crystal	method	remark	formation energy (against HCl(g), SiH4(g), CH4(g) and H2(g)) [eV]
cyclic CH(SiCl)CHCHCHCH adsorbed on Si-terminated Mo5Si3(110)	rev-vdW-DF2	this method missed its lab check	3.36